β-pentalithium aluminate, at T = 600 K | r²SCAN | median mean free path of heat carriers 9.2 nm | median vg (heat carriers) 4.6 km s⁻¹ | thermal-conductivity-weighted median phonon lifetime 1.8 ps
Ba₂Ni₃F₁₀ [C2/m, no. 12] | r²SCAN+U | specific isochoric heat capacity cv at T = 298 K 0.509 J/g·K
BaLaAuS₃ [Cmcm, no. 63] | r²SCAN and r²SCAN+rVV10 | highest longitudinal-optic (LO) polar mode frequency 280 1/cm
YOF (yttrium oxyfluoride) [Pnma, no. 62] | r²SCAN | first moment of the normalized yttrium partial phonon density of states 202 1/cm | first moment of the normalized oxygen partial phonon density of states 441 1/cm | first moment of the normalized fluorine partial phonon density of states 254 1/cm
Cu₃NbTe₂Se₂ [Cmm2, no. 35] | r²SCAN+rVV10 and r²SCAN (remark: signs depend on the cell's orientation) | piezoelectric matrix element d15 (strain-charge form) 4.8 pC/N | piezoelectric matrix element d24 (strain-charge form) -5.7 pC/N | piezoelectric matrix element d31 (strain-charge form) 0.8 pC/N | piezoelectric matrix element d32 (strain-charge form) -2.9 pC/N | piezoelectric matrix element d33 (strain-charge form) 0.2 pC/N
CdGa₄As₄S [R3m, no. 160] | HSE06+SOC | Seebeck coefficient α at 600 K without doping -739 μV/K | Seebeck coefficient α at 900 K without doping -524 μV/K
Cs₂RbV₃F₁₂ [P1̄, no. 2] | r²SCAN+U | rms displacement of Cs along the a axis at 298 K 0.150 Å | rms displacement u_rms of Cs along [010] at T = 298 K 0.163 Å | 298 K rms displacement ⟨u_c²⟩^(1/2) of cesium atoms 0.163 Å | rms displacement of Rb along the a axis at 298 K 0.127 Å | rms displacement u_rms of Rb along [010] at T = 298 K 0.127 Å | 298 K rms displacement ⟨u_c²⟩^(1/2) of rubidium atoms 0.125 Å
Ca₅Al₂P₆ [Pbam, no. 55], n-type conduction | HSE06+SOC | thermopower at 600 K for a doping level of 1e+18 cm⁻³ -561 μV/K | thermopower at 600 K for a doping level of 1e+19 cm⁻³ -365 μV/K | thermopower at 600 K for a doping level of 1e+20 cm⁻³ -179 μV/K | thermopower at 600 K for a doping level of 1e+21 cm⁻³ -33 μV/K